According to HSE06-D3(BJ)//r2SCAN+rVV10, the reaction N-H* + Al(NMe2)3 → N-Al(NMe2)2* + HNMe2 (first ligand exchange) on β-Si3N4(0001) with 6.0 NH2 and 6.0 NH per nm² (1.50 nm² cell) (remark: r2SCAN+rVV10 missed its lab check on barriers; the path ends above the lowest product, and the step's own rise may be far lower) has an overall barrier (largest rise from any state to a later one, desorption included) of 1.51 eV. At the LAK with a full core hole on r2SCAN geometries level, an O atom (neighbours Ga at 1.86 Å (which has 4 O), Ga at 1.89 Å (4 O), In at 2.17 Å (7 O); 3.36 Å from the defect) at an O vacancy (charge +2; the missing O was bonded to 1 Ga and 2 Zn; nearest metals Zn at 2.3 Å, Zn at 2.4 Å, Zn at 2.9 Å, Ga at 3.0 Å and Ga at 3.1 Å) in a-InGaZnO (In:Ga:Zn = 1:3:6) (1 eV broadening applied, energy calibrant: measured ZnO peak) (remark: such values missed their lab check; a learned potential made the glass; includes a lasting rearrangement of the glass) shows an onset of the O K-edge absorption (where the cross-section reaches 0.25 Mb) of 532.73 eV, a centroid of the O K-edge absorption (over 528 to 548 eV) of 538.45 eV, a peak energy of the O K-edge absorption (1st of 3 peaks) of 534.6 eV, a peak energy of the O K-edge absorption (2nd of 3 peaks) of 538.5 eV and a peak energy of the O K-edge absorption (3rd of 3 peaks) of 546.2 eV. At the LDA level, a bilayer of PtSSe (Se-Pt-S from the bottom) on PtSSe (S-Pt-Se from the bottom) sliding from AbC AcB to AbC BaC stacking (bottom-up stacking notation, uppercase anions) (remark: not checked against measurements) shows a lattice constant (fixed at the lone layer's) of 3.596 Å, a change in the electrostatic potential step (vacuum above minus below) of -222.3 mV, a switchable 2D polarization (half the magnitude of the change in the vertical dipole per area) of 0.984 pC/m, a sliding barrier of 30.65 meV per unit cell, a sliding barrier per area of 2.736 meV/Å² and a peak interlayer shear stress of 679 MPa. At the r²SCAN level, an O atom (bonded to 1 In and 2 Ga; 2.68 Å from the defect) at an O vacancy (charge +2; the missing O was bonded to 2 In and 1 Ga; nearest metals In at 2.1 Å, In at 2.4 Å, Ga at 2.8 Å, Ga at 3.1 Å and Zn at 3.3 Å) in a-InGaZnO (In:Ga:Zn = 2:3:1) (remark: not checked against measurements; a learned potential made the glass; includes a lasting rearrangement of the glass; without the cell's charged background, about 0.2 eV higher per unit of positive charge; with the core hole its sign may differ) shows an initial-state O 1s binding-energy shift (relative to its element's mean in the defect-free film) of -0.09 eV and an initial-state O 1s binding-energy shift (relative to the same atom without the defect) of 0.22 eV. At the r2SCAN+rVV10 level, rutile TiO$_2$ with 1 Ti replaced by W and 2 O by N in a supercell of 16 formula units (lowest-energy ordering among those sampled, stress-free, SG Fmm2, parent rutile axes labelled so that a ≤ b) (remark: not checked against measurements) shows a lattice constant a of 4.600 Å, a lattice constant b of 4.600 Å, a lattice constant c of 2.960 Å, a volume per formula unit of 31.32 Å³ and a largest deviation of a cell angle from 90° of 0.2 degrees. At the HSE06 level, Zr on Ga's site in zinc-blende GaAs [F-43m] (charge 0, spin 1/2, about D2 symmetry, nucleus: As with 4 Ga at 2.44 to 2.46 Å, 6.2 Å from the atom with the most spin, mean of 4 alike) shows a quadrupole coupling eQVzz/h of ⁷⁵As of -5.12 MHz, a field-gradient asymmetry η of 0.12 and a net spin on the atom (in its Voronoi cell) of 0.003 electrons. According to HSE06 ΔSCF on r2SCAN geometries, an O atom (neighbours Ga at 1.88 Å (which has 5 O), In at 2.06 Å (6 O), In at 2.17 Å (6 O); 3.12 Å from the defect) at an O vacancy (charge 0; the missing O was bonded to 3 Ga; nearest metals Ga at 1.5 Å, Ga at 1.5 Å, Ga at 2.4 Å, Ga at 3.0 Å and Ga at 3.0 Å) in amorphous InGaO_x (In/Ga = 1/2) (remark: not checked against measurements; a learned potential made the glass) has a core-level O 1s binding-energy shift (relative to its element's mean in the defect-free film) of -0.94 eV. According to r2SCAN with half a core hole, an O atom (neighbours Ga at 1.83 Å (which has 4 O), Zn at 1.91 Å (4 O), Ga at 1.91 Å (5 O)) in amorphous GaZnO_x (Ga/Zn = 5/1) (pristine structure from quench run 3, 1 eV line broadening, absolute energy scale set by the measured peak of ZnO) (remark: not checked against measurements; a learned potential made the glass) has a peak cross-section of the O K-edge absorption (1st of 4 peaks) of 1.06 Mb, a peak cross-section of the O K-edge absorption (2nd of 4 peaks) of 0.78 Mb, a peak cross-section of the O K-edge absorption (3rd of 4 peaks) of 0.71 Mb and a peak cross-section of the O K-edge absorption (4th of 4 peaks) of 0.62 Mb. At the r2SCAN+rVV10 level, the etch step (*O)2SiF2 + HF(g) → (*O)SiF3 + *OH (HF breaking the Si-O back bond, with a neighbouring group of the surface as the proton's relay; once the site has reacted with 1 HF) on α-cristobalite SiO$_2$(101) at 4.9 NH$_2$/nm² (1.63 nm² slab model) (remark: the surface is metastable, as it has a lower form) shows a length of the new Si-F bond in the product of 1.57 Å, a length of the new N-H bond in the product of 1.02 Å and a length of the new O-H bond in the product of 0.98 Å. At the r2SCAN with semicore states level, an O atom (bonded to 4 In at 2.10 to 2.19 Å) in a-InGaZnO (In:Ga:Zn = 3:1:1) (no defects, quench #5) (remark: such values missed their lab check; a learned potential made the glass) shows a quadrupole coupling C_Q of ¹⁷O of -1.34 MHz. At the r²SCAN level, an O atom (of a hydroxyl; neighbours In at 2.09 Å (which has 6 O), Zn at 2.12 Å (4 O), In at 2.34 Å (5 O); H at 0.975 Å; 0.98 Å from the defect) at interstitial H (charge -1; as a hydroxyl; nearest metals Zn at 2.4 Å, In at 2.4 Å, Zn at 2.4 Å, In at 2.5 Å and Zn at 2.9 Å) in a-InGaZnO (In:Ga:Zn = 5:1:6) (remark: not checked against measurements; a learned potential made the glass; the structure isn't a minimum in HSE06; it may ionize in a larger cell; metals trap two of the electrons, and in HSE06 such forms are almost never as stable as charge +1; without the cell's charged background, about 0.2 eV higher per unit of positive charge; with the core hole its sign may differ) shows an initial-state O 1s binding-energy shift (relative to its element's mean in the defect-free film) of 0.76 eV and an initial-state O 1s binding-energy shift (relative to the same atom without the defect) of 1.36 eV. At the PBEsol ΔSCF on r2SCAN+rVV10 geometries level, a C atom (bonded to 2 H, C and Al; C-C 1.53 Å, C-Al 1.98 Å) of intact adsorbed AlEt3 on adsorbate-free Co (0001) facet (at a coverage of 1.19/nm²) (remark: its lab check passed, but had no case like this; partly dissociated, with a bond stretched by over 18%; at best metastable, as a reacted form is lower) shows a core-level C 1s binding energy (from the Fermi level, calibrated to one measured line) of 283.46 eV. At the transition-state theory on RPBE//r2SCAN+rVV10 level, the reaction CH3* + H* → CH4(g) (recombinative desorption) at two bonded surface atoms (Ga-CH3 and N-H) on otherwise unpassivated Al$_{0.5}$Ga$_{0.5}$N(10$\bar{1}$0) surface (lateral cell area of 1.27 nm²) (remark: r2SCAN+rVV10 missed its lab check on barriers; one random arrangement of the alloy) shows a log10 of the rate constant of crossing the barrier in s⁻¹ (700 °C) of 1.6, a log10 of the rate constant of crossing the barrier in s⁻¹ (900 °C) of 3.6 and a log10 of the rate constant of crossing the barrier in s⁻¹ (1100 °C) of 5.0. At the rev-vdW-DF2//r2SCAN+rVV10 level, the reaction O(g) → O(surface) on restructured C54 TiSi$_2$(001) with 11.5 O nm⁻² adsorbed on the initially bare surface (A = 1.57 nm² per surface cell) (remark: not checked against measurements; a rebuilt layer, which a real surface needn't reach; r2SCAN+rVV10's magnetism here may be an artefact) shows a mean reaction energy (from zero up to this coverage) of -7.12 eV. At the r²SCAN level, an In atom (bonded to 6 O; 3.69 Å from the defect) at an O vacancy holding one H (charge -1; as H on metal; the missing O was bonded to 1 In and 2 Zn; nearest metals Zn at 1.8 Å, In at 1.9 Å, Zn at 1.9 Å, In at 3.1 Å and Ga at 3.5 Å) in a-InGaZnO (In:Ga:Zn = 3:1:2) (remark: such values missed their lab check, which had only other elements; a learned potential made the glass; it may ionize in a larger cell; metals trap two of the electrons, and in HSE06 such forms are almost never as stable as charge +1) shows a quadrupole coupling C_Q of ¹¹⁵In of -255 MHz and a field-gradient asymmetry η of 0.49. At the PBEsol (partly with r2SCAN force constants) + T-matrix and Boltzmann transport level, Se incorporated on the O sublattice in m-HfO$_2$ (direction-averaged, with 1 × 10²⁰ cm⁻³ of neutral defects on threefold O sites, Se in a relaxed off-centre position) (remark: the same calculation in r2SCAN missed its lab check; the host's anharmonic force constants fit less well than usual) shows a lattice thermal conductivity at 300 K (free paths limited by boundaries to 20 nm) of 4.52 W/(m K), a lattice thermal conductivity at 300 K (free paths limited by boundaries to 100 nm) of 6.75 W/(m K) and a lattice thermal conductivity at 300 K (free paths limited by boundaries to 1000 nm) of 9.32 W/(m K).